First-principles data

- NbRu2Al [Fm-3m], Si_Al defect, 1 of 8 replaced: r²SCAN+rVV10+SOC substitution energy 0.54 eV
- Na2SnBr4 [Cmmm], In substituting for Sn, 1 in 4: r²SCAN+rVV10 substitution energy 0.20 eV
- delafossite LaCuO2, W_La defect, 1 of 8 replaced: PBEsol substitution energy 7.39 eV
- K2CaCdSb2 [P-4m2], Zn substituting for Cd, 1 in 4: r²SCAN+D4 substitution energy 0.45 eV
- monoclinic calcium carbide-III, Ge_C defect (4-fold site), 1 of 48 replaced: HSE06 substitution energy 2.60 eV
- Zr3IrN [Cmcm], Sn_Zr defect (15-fold site), 1 of 18 replaced: PET-OMat-S (machine-learned potential) substitution energy 1.79 eV
- ScZrRuCo [P4mm], La substituting for Sc, 1 in 8: r2SCAN substitution energy 1.66 eV
- SrLaCu2As2 [P-3m1], Ba substituting for Sr, 1 in 4: BLYP (remark: doubtful: it includes the strain energy of another functional's geometry) substitution energy 0.23 eV
- Ir5Sn7 [I4mm], In_Sn defect (site 1 of 3), 1 of 21 replaced: LDA (remark: doubtful: it includes the strain energy of another functional's geometry) substitution energy 0.46 eV
- famatinite-type Cu3AsSe4, Ir_Cu defect (site 2 of 2), 1 of 12 replaced: PET-MAD-S 1.6 (machine-learned potential) substitution energy 1.23 eV
- BaCu2SnS4 [P3121], As substituting for S (site 1 of 2), 1 in 12: r²SCAN+D3(BJ) substitution energy 1.98 eV
- In2Ga3AlAs6 [P-4m2], Sn_Ga defect (site 2 of 2), 1 of 6 replaced: SCAN+rVV10 (remark: doubtful: it includes the strain energy of another functional's geometry) substitution energy 1.34 eV
- VMoSb4 [Cm], Nb_Mo defect, 1 of 6 replaced: MACE-MPA-0 (machine-learned potential) substitution energy -0.67 eV
- auricupride (AuCu3), Sc_Au defect, 1 of 8 replaced: SG4 (remark: doubtful) substitution energy -0.20 eV
- BaIrNiZn [R3m], Ga_Zn defect, 1 of 8 replaced: HSE06 substitution energy -0.60 eV
- MgCd5Te6 [P2], In_Cd defect (site 3 of 3), 1 of 10 replaced: mBEEF (remark: doubtful: it includes the strain energy of another functional's geometry) substitution energy 0.92 eV
- TiV2MoN4 [P3m1], W_Mo defect, 1 of 4 replaced: r²SCAN+SOC (remark: doubtful: it includes the strain energy of another functional's geometry) substitution energy 0.18 eV
- TaW3 [P4/mmm], Ti_W defect (next to 8 W), 1 of 24 replaced: r2SCAN substitution energy 0.00 eV
- Hf2Se3 [Cc], S_Se defect (site 3 of 6), 1 of 24 replaced: BEEF-vdW (remark: doubtful: it includes the strain energy of another functional's geometry) substitution energy -0.69 eV
- pyrite-type RuS2 [Pa-3], Cl substituting for S, 1 in 16: r2SCAN substitution energy 1.26 eV
- Ca3Ga5 [P2_1/m], Ge_Ga defect (site 1 of 3), 1 of 20 replaced: WC (remark: doubtful: it includes the strain energy of another functional's geometry) substitution energy -0.35 eV
- Heusler LiNi2Ge [Fm-3m], Zn substituting for Ni, 1 in 16: PBEsol substitution energy 0.61 eV
- chalcopyrite silver indium sulfide, P_In defect, 1 of 8 replaced: r2SCAN (remark: doubtful: it includes the strain energy of another functional's geometry) substitution energy 3.02 eV
- 2H delafossite cuprous aluminate, Zr_Cu defect, 1 of 8 replaced: PBEsol substitution energy 0.26 eV